Simulation summary

ωB97M-V//ωB97X-D3(BJ) gives gaseous PO2Cl (name: chlorodioxophosphorus) a contribution of oxygen 2p atomic orbitals to the molecular orbital holding the excess electron in the relaxed anion of 34 %, a contribution of phosphorus 3s atomic orbitals to the molecular orbital holding the excess electron in the relaxed anion of 23 %, a contribution of phosphorus 3p atomic orbitals to the molecular orbital holding the excess electron in the relaxed anion of 19 %, a contribution of chlorine 3p atomic orbitals to the molecular orbital holding the excess electron in the relaxed anion of 15 %, a proportion of the added electron's orbital lying outside the occupied shells of the free atoms at the optimized anion geometry of 9 % and a r_rms of the extra electron's orbital in the relaxed anion of 1.8 Å. ωB97M-V//ωB97X-D3(BJ) gives gaseous IrO2Cl (name: chlorodioxoiridium) a contribution of oxygen 2p atomic orbitals to the molecular orbital holding the excess electron in the relaxed anion of 51 %, a contribution of iridium 5d atomic orbitals to the molecular orbital holding the excess electron in the relaxed anion of 47 % and a r_rms of the extra electron's orbital in the relaxed anion of 1.4 Å. ωB97M-V//ωB97X-D3(BJ) predicts that gaseous Ge(OMe)4 (name: tetramethoxygermane) has a contribution of oxygen 2p atomic orbitals to the molecular orbital holding the excess electron in the relaxed anion of 34 %, a contribution of germanium 4p atomic orbitals to the molecular orbital holding the excess electron in the relaxed anion of 26 %, a contribution of germanium 4s atomic orbitals to the molecular orbital holding the excess electron in the relaxed anion of 25 %, a contribution of carbon 2p atomic orbitals to the molecular orbital holding the excess electron in the relaxed anion of 5 % and a r_rms of the extra electron's orbital in the relaxed anion of 1.9 Å. ωB97M-V//ωB97X-D3(BJ) predicts that gaseous SbO2Cl (name: chlorodioxoantimony) has a contribution of oxygen 2p atomic orbitals to the molecular orbital holding the excess electron in the relaxed anion of 64 %, a contribution of antimony 5s atomic orbitals to the molecular orbital holding the excess electron in the relaxed anion of 14 %, a contribution of antimony 5p atomic orbitals to the molecular orbital holding the excess electron in the relaxed anion of 11 %, a contribution of chlorine 3p atomic orbitals to the molecular orbital holding the excess electron in the relaxed anion of 7 %, a proportion of the added electron's orbital lying outside the occupied shells of the free atoms at the optimized anion geometry of 4 % and a r_rms of the extra electron's orbital in the relaxed anion of 1.8 Å. ωB97M-V//ωB97X-D3(BJ) gives gaseous RuO2Cl2 (name: dichlorodioxoruthenium) a contribution of oxygen 2p atomic orbitals to the molecular orbital holding the excess electron in the relaxed anion of 47 %, a contribution of ruthenium 4d atomic orbitals to the molecular orbital holding the excess electron in the relaxed anion of 46 %, a contribution of chlorine 3p atomic orbitals to the molecular orbital holding the excess electron in the relaxed anion of 5 % and a r_rms of the extra electron's orbital in the relaxed anion of 1.5 Å. ωB97M-V//ωB97X-D3(BJ) predicts that gaseous OF (name: oxygen monofluoride) has a contribution of oxygen 2p atomic orbitals to the molecular orbital holding the excess electron in the relaxed anion of 89 %, a contribution of fluorine 2p atomic orbitals to the molecular orbital holding the excess electron in the relaxed anion of 10 % and a r_rms of the extra electron's orbital in the relaxed anion of 1.0 Å. ωB97M-V//ωB97X-D3(BJ) gives gaseous IrOF3 (name: trifluorooxoiridium) (remark: a ground state's spin is unsure) a contribution of oxygen 2p atomic orbitals to the molecular orbital holding the excess electron in the relaxed anion of 66 %, a contribution of iridium 5d atomic orbitals to the molecular orbital holding the excess electron in the relaxed anion of 27 %, a contribution of fluorine 2p atomic orbitals to the molecular orbital holding the excess electron in the relaxed anion of 6 % and a r_rms of the extra electron's orbital in the relaxed anion of 1.4 Å. ωB97M-V//ωB97X-D3(BJ) predicts that gaseous PtOBr2 (name: dibromooxoplatinum) has a contribution of oxygen 2p atomic orbitals to the molecular orbital holding the excess electron in the relaxed anion of 62 %, a contribution of platinum 5d atomic orbitals to the molecular orbital holding the excess electron in the relaxed anion of 34 % and a r_rms of the extra electron's orbital in the relaxed anion of 1.4 Å. ωB97M-V//ωB97X-D3(BJ) predicts that gaseous TeO2Br (name: bromodioxotellurium) has a contribution of oxygen 2p atomic orbitals to the molecular orbital holding the excess electron in the relaxed anion of 63 %, a contribution of bromine 4p atomic orbitals to the molecular orbital holding the excess electron in the relaxed anion of 15 %, a contribution of tellurium 5s atomic orbitals to the molecular orbital holding the excess electron in the relaxed anion of 9 %, a contribution of tellurium 5p atomic orbitals to the molecular orbital holding the excess electron in the relaxed anion of 9 %, a proportion of the added electron's orbital lying outside the occupied shells of the free atoms at the optimized anion geometry of 4 % and a r_rms of the extra electron's orbital in the relaxed anion of 2.0 Å. ωB97M-V//ωB97X-D3(BJ) gives gaseous ZnO (name: zinc monoxide) a contribution of oxygen 2p atomic orbitals to the molecular orbital holding the excess electron in the relaxed anion of 93 %, a proportion of the added electron's orbital lying outside the occupied shells of the free atoms at the optimized anion geometry of 6 % and a r_rms of the extra electron's orbital in the relaxed anion of 1.1 Å. ωB97M-V//ωB97X-D3(BJ) gives gaseous SbO2(OH) (name: hydroxodioxoantimony) a contribution of oxygen 2p atomic orbitals to the molecular orbital holding the excess electron in the relaxed anion of 68 %, a contribution of antimony 5s atomic orbitals to the molecular orbital holding the excess electron in the relaxed anion of 14 %, a contribution of antimony 5p atomic orbitals to the molecular orbital holding the excess electron in the relaxed anion of 12 %, a proportion of the added electron's orbital lying outside the occupied shells of the free atoms at the optimized anion geometry of 6 % and a r_rms of the extra electron's orbital in the relaxed anion of 1.8 Å. ωB97M-V//ωB97X-D3(BJ) gives gaseous RhO3 (name: rhodium trioxide) a contribution of oxygen 2p atomic orbitals to the molecular orbital holding the excess electron in the relaxed anion of 71 %, a contribution of rhodium 4d atomic orbitals to the molecular orbital holding the excess electron in the relaxed anion of 28 % and a r_rms of the extra electron's orbital in the relaxed anion of 1.3 Å. ωB97M-V//ωB97X-D3(BJ) gives gaseous PbOF (name: fluorooxolead) a contribution of oxygen 2p atomic orbitals to the molecular orbital holding the excess electron in the relaxed anion of 85 %, a contribution of lead 6p atomic orbitals to the molecular orbital holding the excess electron in the relaxed anion of 6 % and a r_rms of the extra electron's orbital in the relaxed anion of 1.4 Å. ωB97M-V//ωB97X-D3(BJ) gives gaseous GaO2 (name: gallium dioxide) a contribution of oxygen 2p atomic orbitals to the molecular orbital holding the excess electron in the relaxed anion of 95 % and a r_rms of the extra electron's orbital in the relaxed anion of 1.6 Å. ωB97M-V//ωB97X-D3(BJ) predicts that gaseous FeOBr2 (name: dibromooxoiron) has a contribution of oxygen 2p atomic orbitals to the molecular orbital holding the excess electron in the relaxed anion of 86 %, a contribution of iron 3d atomic orbitals to the molecular orbital holding the excess electron in the relaxed anion of 7 %, a contribution of bromine 4p atomic orbitals to the molecular orbital holding the excess electron in the relaxed anion of 6 % and a r_rms of the extra electron's orbital in the relaxed anion of 1.3 Å. ωB97M-V//ωB97X-D3(BJ) predicts that gaseous ClO3F (name: fluorotrioxochlorine) has a contribution of oxygen 2p atomic orbitals to the molecular orbital holding the excess electron in the relaxed anion of 61 %, a contribution of chlorine 3p atomic orbitals to the molecular orbital holding the excess electron in the relaxed anion of 15 %, a contribution of chlorine 3s atomic orbitals to the molecular orbital holding the excess electron in the relaxed anion of 11 %, a contribution of fluorine 2p atomic orbitals to the molecular orbital holding the excess electron in the relaxed anion of 8 %, a proportion of the added electron's orbital lying outside the occupied shells of the free atoms at the optimized anion geometry of 5 % and a r_rms of the extra electron's orbital in the relaxed anion of 1.6 Å.